Calculated properties

Calculations on H$_{6}$LiNaO$_{12}$Si$_{4}$ in Cc with PBEsol yield a calculated band gap of 5.21 eV.
With r2SCAN, we obtain for a neutral P vacancy (site 1 of 6) in GaAlBP3 in P3m1 (48-atom cell) a net spin moment of the cell of 1 μB and a largest spin moment on one atom of 0.378 μB.
With HSE06, we obtain for Gd$_{2}$Ge$_{3}$Pd$_{4}$Si in Amm2 a net moment of 1.43 μB/atom.
Calculations on Ru at the Rh position (next to 8 Pt and 4 Rh) in PdPt$_{4}$Rh$_{3}$ in C2/m (1 in 12) with PBEsol yield a substitution energy of 0.00 eV.